cubic Cr1 Zn12 in Im-3
functional: HSE06
remark: not the ground state
electronic density of states near the Fermi level (within about 0.4 eV): 0.305 states/eV per atom
spin polarisation near the Fermi level: 3.72 %
maximum local spin moment: 3.884 Bohr magnetons

orthorhombic Mo2 Nb1 W5 in Cmmm
functional: r2SCAN
electronic density of states near the Fermi level (within about 0.4 eV): 0.439 states/eV per atom
G_VRH: 138.2 GPa
polycrystalline Young's modulus (Hill): 357.4 GPa
Hill-averaged Poisson ratio: 0.293
longitudinal wave velocity of the polycrystalline aggregate: 5.508 km s⁻¹
polycrystalline shear wave velocity: 2.981 km s⁻¹

monoclinic Fe4 Ta4 Ti1 V3 in P2/m
functional: OFR2
electronic density of states near the Fermi level (within about 0.4 eV): 1.089 states/eV per atom

orthorhombic Mn3 Ti1 V6 Zr2 in Immm, -1% uniaxial strain along [001]
functional: r2SCAN+rVV10
electronic density of states near the Fermi level (within about 0.4 eV): 0.973 states/eV per atom

GdCoPbSi2 in Fmm2
functional: HISS
electronic density of states near the Fermi level (within about 0.4 eV): 0.261 states/eV per atom
spin polarisation near the Fermi level: 4.58 %
maximum local spin moment: 7.130 Bohr magnetons

orthorhombic Ca2 In1 Ir1 Pd1 in Pmmm
functional: r2SCAN
remark: doubtful: the average over energy may be far from the value at the Fermi level itself, and can even change the other way
electronic density of states near the Fermi level (within about 0.4 eV): 0.423 states/eV per atom

trigonal C8 Hf1 Si3 W4 in P3m1, -1.5% biaxial strain in the (0001) plane
functional: r2SCAN
electronic density of states near the Fermi level (within about 0.4 eV): 0.387 states/eV per atom
E_strain: 7.481 meV per atom
⟨σ_∥⟩ (tension positive): -6.623 GPa

orthorhombic Al3 Hf1 Ni1 Pt2 Zr2 in Amm2
functional: HSE12s
electronic density of states near the Fermi level (within about 0.4 eV): 0.286 states/eV per atom

orthorhombic O2 Pb1 in Pnma, +1.5% biaxial strain in the (010) plane, other dimensions held
functional: PBEsol
remark: doubtful: the average over energy may be far from the value at the Fermi level itself, and can even change the other way
electronic density of states near the Fermi level (within about 0.4 eV): 0.598 states/eV per atom

orthorhombic Ni1 Pd1 in Cmcm, spins alternating (001) planes
functional: PBEsol+SOC
electronic density of states near the Fermi level (within about 0.4 eV): 2.181 states/eV per atom
maximum local spin moment: 0.485 Bohr magnetons
largest magnitude of the atomic orbital moment μ_L: 0.069 Bohr magnetons

monoclinic S3 Se1 Sn1 Zr1 in Cm
functional: r2SCAN+D3(BJ)
electronic density of states near the Fermi level (within about 0.4 eV): 0.119 states/eV per atom

orthorhombic Pd4 Si4 Ti3 in Immm
functional: rVV10
remark: doubtful: the average over energy may be far from the value at the Fermi level itself, and can even change the other way
electronic density of states near the Fermi level (within about 0.4 eV): 0.602 states/eV per atom

cubic F3 Mn1 in Pm-3m, spins alternating (001) planes
functional: OFR2
electronic density of states near the Fermi level (within about 0.4 eV): 0.210 states/eV per atom
maximum local spin moment: 3.681 Bohr magnetons
lab value: F3 Mn1 (monoclinic, C2/c): ordered moment = 4 μB (for Mn, 4.2 K)

orthorhombic Ag3 Si1 Te4 in Pmn21
functional: r2SCAN
electronic density of states near the Fermi level (within about 0.4 eV): 0.524 states/eV per atom

tetragonal Co1 Fe6 Mn3 Ni6 in I4mm, +1.5% uniaxial strain along [001]
functional: PBEsol
electronic density of states near the Fermi level (within about 0.4 eV): 1.222 states/eV per atom
spin polarisation near the Fermi level: 8.78 %
maximum local spin moment: 2.966 Bohr magnetons
E_strain: 1.520 meV per atom
uniaxial stress σ (positive in tension): 3.121 GPa

triclinic Al1 Mo8 Ni1 Ta2 in P-1
functional: HISS+SOC
electronic density of states near the Fermi level (within about 0.4 eV): 0.575 states/eV per atom

monoclinic Al4 Cu2 Mo1 Nb1 in C2
functional: v2-sregTM
electronic density of states near the Fermi level (within about 0.4 eV): 0.609 states/eV per atom

orthorhombic Ag1 Mg1 Te4 Zn2 in Ama2, on the lattice of MgAgZn2Se4
functional: rev-vdW-DF2
electronic density of states near the Fermi level (within about 0.4 eV): 0.282 states/eV per atom

Ca3Au2Zn2Sb4 in P-3m1, +2.4% biaxial strain in the (0001) plane, other dimensions held
functional: PBEsol
electronic density of states near the Fermi level (within about 0.4 eV): 0.140 states/eV per atom
E_strain: 13.49 meV per atom
⟨σ_∥⟩ (tension positive): 3.595 GPa

orthorhombic Mo1 Nb1 O8 Ti2 in C222
functional: LAK
electronic density of states near the Fermi level (within about 0.4 eV): 0.187 states/eV per atom
spin polarisation near the Fermi level: 77.54 %
maximum local spin moment: 2.277 Bohr magnetons

Co9AgCu2 in P-1, -0.5% biaxial strain in the (001) plane
functional: HSE06
electronic density of states near the Fermi level (within about 0.4 eV): 0.299 states/eV per atom
spin polarisation near the Fermi level: -28.76 %
maximum local spin moment: 2.216 Bohr magnetons
E_strain: 0.373 meV per atom
⟨σ_∥⟩ (tension positive): -0.923 GPa

trigonal Mn4 Nb1 Ti1 in P-3m1
functional: r2SCAN
electronic density of states near the Fermi level (within about 0.4 eV): 1.282 states/eV per atom

monoclinic Au4 La3 Si4 Y1 in C2/m
functional: r2SCAN+SOC
electronic density of states near the Fermi level (within about 0.4 eV): 0.447 states/eV per atom

tetragonal Co1 Ir9 Ru2 in P4/mmm, +0.5% biaxial strain in the (100) plane
functional: PBEsol
electronic density of states near the Fermi level (within about 0.4 eV): 1.003 states/eV per atom
spin polarisation near the Fermi level: -0.92 %
E_strain: 1.355 meV per atom
⟨σ_∥⟩ (tension positive): 3.231 GPa

hexagonal Ni1 V5 in P63/mmc, on the lattice of Ta5Ni
functional: PBEsol
electronic density of states near the Fermi level (within about 0.4 eV): 1.740 states/eV per atom
spin polarisation near the Fermi level: 3.85 %
maximum local spin moment: 0.412 Bohr magnetons

hexagonal Al1 C2 Nb2 Ti1 in P63/mmc
functional: HSE06
electronic density of states near the Fermi level (within about 0.4 eV): 0.239 states/eV per atom
G_VRH: 145.9 GPa
polycrystalline Young's modulus (Hill): 355.8 GPa
c11: 403.8 GPa
c12: 112.0 GPa
c13: 128.6 GPa

trigonal Hf3 N6 V1 Zr2 in P3m1
functional: HISS
electronic density of states near the Fermi level (within about 0.4 eV): 0.254 states/eV per atom

orthorhombic perovskite SrMoO3 in Imma, +1.6% biaxial strain in the (001) plane
functional: r2SCAN
electronic density of states near the Fermi level (within about 0.4 eV): 0.388 states/eV per atom
E_strain: 5.989 meV per atom
⟨σ_∥⟩ (tension positive): 4.768 GPa

tetragonal Mn1 Pb3 Ru4 in I4/mmm, -0.8% biaxial strain in the (001) plane
functional: HSE06
electronic density of states near the Fermi level (within about 0.4 eV): 0.366 states/eV per atom
maximum local spin moment: 4.357 Bohr magnetons

tetragonal Mg1 Nb2 Pt9 in P4/mmm
functional: SOGGA
electronic density of states near the Fermi level (within about 0.4 eV): 0.538 states/eV per atom

tetragonal Al1 Fe3 Ge1 Si1 in P4mm
functional: TASK
electronic density of states near the Fermi level (within about 0.4 eV): 0.575 states/eV per atom

Ta16Cu2Au2AlGa3 in I422, at 4.5 GPa
functional: PBEsol
electronic density of states near the Fermi level (within about 0.4 eV): 0.662 states/eV per atom